[r2SCAN] hexagonal GaV4C2P (#187): ΔH_f = -0.69 eV/atom